At the r²SCAN level, a pair made of substitutional Al on the Ga site and substitutional In on the Ga site in β-gallia [C2/m, No. 12] (charge 0, on the Ga site with 6 O at 1.94 to 2.07 Å) shows an atoms-in-molecules (AIM) charge of one gallium atom 4.6 Å from the defect's center of 2.00 e. According to HSE06 (partly with r2SCAN force constants) + T-matrix, substitutional In on the B site in boron nitride [F-43m, No. 216] (neutral) (remark: not checked against measurements; from a small supercell, whose images affect the defect strongly) has a minimum resonant phonon-scattering frequency, sharp or broad, from the phase shifts δ(ω) of 5.4 THz. At the r2SCAN with a full core hole level, an O atom (neighbours Zn at 2.04 Å (which has 4 O), Zn at 2.08 Å (4 O), In at 2.19 Å (4 O), In at 2.20 Å (6 O); 2.49 Å from the defect) at an O vacancy (charge +2; the missing O was bonded to 4 In; nearest metals In at 2.4 Å, In at 2.4 Å, In at 2.5 Å, In at 2.7 Å and Zn at 3.0 Å) in amorphous InZnO_x (In/Zn = 1/2) (1 eV broadening, energy scale calibrated to ZnO's measured peak) (remark: such values missed their lab check; a learned potential made the glass; the structure isn't a minimum in HSE06) shows an oxygen K-edge XAS onset (0.25 Mb cross-section threshold) of 531.50 eV, a centroid energy of the O K-edge absorption spectrum between 528 and 548 eV of 538.02 eV, an energy of the 1st of 2 peaks in the oxygen K-edge X-ray absorption spectrum of 533.9 eV and a hν at the 2nd of 2 O K-edge absorption maxima of 538.8 eV. According to DLPNO-CCSD(T)/CBS//B3LYP-D4 plus ωB97M-V/SMD solvation with no outer waters, the aqueous equilibrium [Pd(C2H7NO)(H2O)2]²⁺ + C2H7NO ⇌ [Pd(C2H7NO)2]²⁺ + 2 H2O (ligand, in any protonation state: ethanolamine) (remark: the same calculation in ωB97M-V/SMD missed its lab check; the method's mean absolute error on like measurements is 9.5 log units) has a common logarithm of the equilibrium binding constant at 25 °C of 16.5. According to LAK on r2SCAN+rVV10 geometries, antimony-doped 2H-MoSe2 (P63/mmc) at a doping level of 3.2×10²⁰ atoms/cm³ (1% Se-site substitution) (bulk layered crystal, periodic array of neutral dopants, at the undoped r2SCAN+rVV10 lattice, no spin-orbit coupling) (remark: not checked against measurements) has a depth of the Fermi level below the VBM (pristine host, same hole density, compensating jellium) of 0.182 eV. According to r²SCAN, N trapped at a vacancy of Ru in RuTi [Pm-3m] (N next to 1 Ru and 4 Ti) (remark: rough, from a coarse k-mesh) has a relaxation volume of 0.0 Å^3. According to rev-vdW-DF2, interstitial Zr inside the layer in free-standing monolayer ZrNCl (β) (remark: such values missed their lab check) has a charge-state transition level (2+/+) referenced to the VBM of 0.94 eV, a charge-state transition level (2+/+) under the CBM of 0.97 eV and a Fermi-level position of the +2/+1 charge-state transition, with the vacuum level as zero of -5.94 eV. According to RPBE, Al diffusion along the Σ7 (321)[-111] symmetric tilt grain boundary in bcc Mo (remark: the same calculation in r2SCAN missed its lab check) has an E(substitutional Al) − E(most stable Al state there) of 0.00 eV, an E(Al_Mo + V_Mo pair) − E(most stable Al state there) of 1.38 eV and an Al interstitial(cy) energy relative to the Al ground-state configuration there of 1.35 eV. According to harmonic transition-state theory on RPBE//rev-vdW-DF2, the decomposition of surface-bound CH3OH to surface-bound CH3O and H on Ru(0001) with 2.0 coadsorbed CH2CHCHCH2 per nm² (1.02 nm² cell) has a 300 °C reverse rate constant per site at unit coverages, log10(k/s⁻¹) of 3.4. At the HSE06 on r2SCAN+rVV10 geometries level, polar orthorhombic (Pca21) HfO2 with Sc on 9.38% of the cation sites and P on 9.38% of the cation sites (stress-free, one quasi-random Hf26Sc3P3O64 cell, uniform polarization reversal with oxygen crossing the cation planes, through Pbcm) (remark: not checked against measurements) shows a polarisation switching barrier of 178.8 meV per formula unit. At the harmonic transition-state theory on rev-vdW-DF2 level, the reaction Ti(cyclo[CCHCHCHCH])(CH3)2(Cp)* → Ti(CH3)2(Cp)* + cyclo[CCHCHCHCH]* on Si/Ti-terminated Ti5Si3(0001) (remark: this method missed its lab check on barriers; the program warned about an electronic state; an adsorbate's ring lies on the surface, and has nearly left its metal) shows a log10 of the forward rate constant in s⁻¹ at 200 °C of -0.4, a log10 of the forward rate constant in s⁻¹ at 300 °C of 2.0 and a log10 of the forward rate constant in s⁻¹ at 400 °C of 3.7. At the r²SCAN level, a pair made of substitutional Ti on the Hf site and a vacancy on the O sublattice in zircon-type hafnium orthosilicate (in its lowest form at each charge) (remark: the supercell may bias an open shell's anisotropy; not checked against measurements) shows a lowest principal value of the force dipole tensor at defect charge q = +1, Fermi level at the top of the valence band (positive when it dilates the crystal) of -8.9 eV, a middle eigenvalue of the elastic dipole tensor, charge state +1, E_F at the valence band maximum (positive for lattice expansion) of -0.6 eV and a most positive principal value of the elastic dipole tensor for charge state +1, Fermi level pinned at the VBM (positive for an expansive defect) of 6.9 eV.